DFT results

* Ti$_{2}$TaAl$_{3}$ (No. 65), V$_{\mathrm{Ti}}^{0}$ center, 36-atom simulation cell, with respect to the elemental phases: HSE06 (remark: doubtful: it includes the strain energy of another functional's geometry) formation energy E$_{f}$ 2.54 eV
* trirutile-type nickel tantalate, Sb$_{\mathrm{Ta}}$ center, sublattice concentration 1/8: r2SCAN+rVV10 M$_{tot}$ per cell 8 Bohr magnetons, maximum site-projected spin moment 1.698 Bohr magnetons
* Co2NiAl3 (P3m1): EAM (force field) C44 100.6 GPa, Poisson's ratio (Voigt–Reuss–Hill average) 0.307, speed of sound (longitudinal, polycrystalline) 6.726 km/s, transverse sound velocity v$_{t}$ of the polycrystalline aggregate 3.547 km/s, Debye temperature from elastic constants 510.8 K
* Sr$_{4}$N$_{2}$HBr (No. 166), V$_{\mathrm{H}}^{0}$ center, 32 atoms per supercell: MGGAC M$_{tot}$ per cell 1.008 Bohr magnetons, maximum site-projected spin moment 0.017 Bohr magnetons
* LiAuH$_{2}$(11$\bar{2}$0) surface (No. 166), 7.8 Å slab: HSE12 electron affinity χ 3.31 eV
* Sc4ZnN3 (P63/mmc), Y substituting for Sc (6-fold site), 12.5% Y: LDA electronic density of states near the Fermi level (within about 0.4 eV) 0.434 states/eV per atom
* Mg$_{2}$AgGaSe$_{2}$S$_{2}$ (No. 42): r2SCAN enthalpy of formation -1.07 eV per atom
* SrAgAl$_{5}$Ga (No. 99): PET-OMAD-S (machine-learned potential) enthalpy of formation -0.21 eV per atom
* Ni$_{2}$InGa$_{2}$, slab model of the (10$\bar{1}$0) surface, ~11 Å thick, indexed on the ordered crystal's axes, outermost Ga replaced by Zn: PBEsol average nearest-neighbour interatomic distance 2.389 angstrom, thickness between the outermost atoms 9.422 angstrom, distance from a substituent to the closest unsubstituted atom of the slab 2.334 angstrom
* discandium carbide (No. 164), Li$_{\mathrm{Sc}}$ center, sublattice concentration 1/18: LDA electronic density of states near the Fermi level (within about 0.4 eV) 0.797 states/eV per atom
* Mn$_{3}$B$_{2}$(101) surface (No. 127), 7.7 Å slab: HISS magnetic moment per atom 1.91 Bohr magnetons per atom
* Ir6Zn5Ge (Cmmm), (010) surface, 6.4 Å film: HSEsol calculated band gap 0.00 eV